{"formula": "SiO2 (amorphous, 4.1 surface OH per nm²)", "case": "C atom (in a molecule with no bond to the surface; bonded to 3 H and C) of intact adsorbed SiMe3(OEt), adsorption density 0.69 nm⁻²", "xc": "r2SCAN ΔSCF on r2SCAN+rVV10 geometries", "remark": "its lab check passed, but had no case like this; one small patch, and a learned potential made the glass; the surface is metastable, as it has a lower form", "BE(C 1s) relative to E_vac of the surface prior to adsorption (single-line experimental calibration) [eV]": 290.31}